Calculated properties

Task: estimate the DFT (r2SCAN) result for the (11-1) surface plane of LaAgTe2 [P2_1/c].
Answer: ionization potential 5.24 eV

Task: estimate the r2SCAN+U result for CuCr2O4 [I4_1/amd].
Answer: strongest infrared line 486 cm⁻¹, strength of the strongest infrared line 1499 km/mol per formula unit, strength per volume of all the infrared lines 64.19 km/mol per Å³, share of the strongest infrared line in the strength of all 33 % and highest vibration at Γ, without the longitudinal shift 646 cm⁻¹

Task: estimate the DFT (r2SCAN) result for AgScTe2 [P-42_1m].
Answer: formation energy -0.92 eV/atom

Q: What does Boltzmann equation in r2SCAN+rVV10 give for BiScSe3 [P21/m]?
A: The share of the lattice thermal conductivity that is tunnelling between modes at 300 K by the Boltzmann equation in r2SCAN is 6.86 %, the ratio of the best direction's lattice thermal conductivity to the worst's at 300 K by the Boltzmann equation in r2SCAN is 2.64, the lattice thermal conductivity in its worst direction at 300 K by the Boltzmann equation in r2SCAN is 1.09 W/(m K), the mean width of the phonons, as a share of their frequency, at 300 K by the Boltzmann equation in r2SCAN is 2.57 % and the mean lattice thermal conductivity at 300 K by the Boltzmann equation in r2SCAN is 1.97 W/(m K).

Q: What does HSEsol give for Li2ThTe3 [C2/m]?
A: The computed least direct gap is 1.75 eV, the computed band gap with spin-orbit coupling is 1.56 eV, the density is 6.11 g/cm³ and the energy above competing phases is 25 meV/atom.

Task: estimate the DFT (r2SCAN) result for Ca2AlO4 [I4/mmm].
Answer: volume 11.4 Å³/atom

Q: What does DFT (r2SCAN) give for the (10-13) surface plane of Sc3Cu2Ga [P-3m1]?
A: The work function is 3.51 eV.

Task: estimate the hybrid DFT (HSE06) result for Bi2TeS2 [R3m].
Answer: computed least direct gap 1.16 eV

Q: What does DFT (r2SCAN) give for LaNiTeO6 [C2]?
A: The bulk modulus is 144 GPa.

Q: What does Boltzmann equation in the hybrid HSE06 give for Hg3CdTe4 [P-43m] (temperature: 300)?
A: The mean width of the phonons, as a share of their frequency, at 300 K by the Boltzmann equation in HSE06 is 6.09 %.

Q: What does DFT (r2SCAN) give for NiSnO3 [R-3]?
A: The density is 6.75 g/cm³, the energy above competing phases is 62 meV/atom and the cohesive energy is 4.81 eV/atom.

Q: What does r2SCAN+rVV10 give for Ta3S4 [P6_3/m]?
A: The density is 8.41 g/cm³, the energy above competing phases is 31 meV/atom, the cohesive energy is 6.49 eV/atom and the states at Fermi level is 0.423 per eV per atom.

Task: estimate the r2SCAN+rVV10 result for Li3Ag2 [P4/mmm].
Answer: magnetic moment 0.00 μB/atom

Task: estimate the the bands' velocities (r2SCAN, with PBEsol's spin-orbit correction) result for Th3Pt [Cmcm].
Answer: plasma energy in r2SCAN, with any correction for spin-orbit coupling 3.25 eV

Task: estimate the Ziman's formula (on r2SCAN's electron-phonon coupling, with PBEsol's spin-orbit correction) result for ScHf2N2 [Immm].
Answer: rise of the phonon-limited resistivity with temperature at 300 K in r2SCAN, with any correction for spin-orbit coupling 0.422 % per K

Task: estimate the DFT (r2SCAN) result for the (110) surface plane of Al2Ge2O7 [C2/c].
Answer: surface energy 1.28 J/m2

Q: What does r2SCAN's bands fitted to HSE06's (with spin-orbit coupling) give for Cu2Ga2Te3Se [C2]?
A: The band gap of the bands used, in HSE06 with spin-orbit coupling is 1.12 eV.

Q: What does r2SCAN+rVV10 give for Ga2GeTe [P-4m2]?
A: The formation energy is -0.21 eV/atom.

Q: What does DFT (r2SCAN) give for the (11-26) surface plane of Ta2CrB6 [P6/mmm]?
A: The work function is 4.44 eV.

Q: What does Boltzmann equation in r2SCAN give for Cu2InAlSe2S2 [C2]?
A: The share of the lattice thermal conductivity that is tunnelling between modes at 300 K by the Boltzmann equation in r2SCAN is 1.85 %, the ratio of the best direction's lattice thermal conductivity to the worst's at 300 K by the Boltzmann equation in r2SCAN is 1.19, the lattice thermal conductivity in its worst direction at 300 K by the Boltzmann equation in r2SCAN is 4.62 W/(m K), the mean width of the phonons, as a share of their frequency, at 300 K by the Boltzmann equation in r2SCAN is 2.85 % and the mean lattice thermal conductivity in r2SCAN at 300 K is 5.05 W/(m K).

Task: estimate the perturbation theory (r2SCAN) result for SnGeSe2 [Pmc2_1].
Answer: electronic permittivity, as AMSET was given it 14.2

Task: estimate the r2SCAN+rVV10 result for Sr3Ag2 [R-3].
Answer: density 4.55 g/cm³, energy above competing phases -2 meV/atom, cohesive energy 2.65 eV/atom and states at Fermi level 0.65 per eV per atom

Task: estimate the DFT (r2SCAN) result for Mn3AsH [P4/mmm].
Answer: bulk modulus 91 GPa

Q: What does DFT (r2SCAN) give for Sc3AsS2 [Immm]?
A: The London penetration depth without defects in r2SCAN, with any correction for spin-orbit coupling is 44 nm, the coherence length without defects in r2SCAN, with any correction for spin-orbit coupling is 1039 nm, the product of λ and the phonons' mean square energy in r2SCAN, with any correction for spin-orbit coupling is 242 meV² and the logarithmic mean energy of the phonons that couple in r2SCAN, with any correction for spin-orbit coupling is 21.4 meV.

Task: estimate the hybrid DFT (HSE06) result for In3SnO6 [R-3].
Answer: computed band gap 0.00 eV

Q: What does r2SCAN+rVV10 give for Ba3Sn2P4 [P2_1/c]?
A: The density is 4.63 g/cm³, the energy above competing phases is -35 meV/atom and the cohesive energy is 4.05 eV/atom.

Task: estimate the DFT (r2SCAN) result for the (0001) surface plane of Mg4Zr3 [R-3m].
Answer: surface energy 0.77 J/m2

Task: estimate the HSE06, on the structure from r2SCAN result for CuMnO2 [C2/m].
Answer: electronic permittivity 5.78

Q: What does DFT (r2SCAN) give for AuGaO2 [P6_3/mmc]?
A: The computed least direct gap is 2.10 eV.

Q: What does DFT (r2SCAN) give for 2H-TaS2 [P63/mmc]?
A: The width of the clear window above the lowest plasmon is 0.73 eV, the width of the hyperbolic range of photon energy is 0.65 eV, the chroma C* is 9, the lightness L* is 55, the redness a* is 3 and the yellowness b* is -8.

Q: What does r2SCAN, quasi-harmonic to first order give for Sc2NiIn8 [P4/mmm]?
A: The mean linear thermal expansion at 300 K by r2SCAN is 18.0 10⁻⁶/K, the mean Grüneisen parameter at 300 K by r2SCAN is 2.01 and the thermal pressure coefficient at 300 K by r2SCAN is 3.75 MPa/K.

Q: What does r2SCAN+U give for LiMnVF6 [P321]?
A: The bulk modulus is 71 GPa.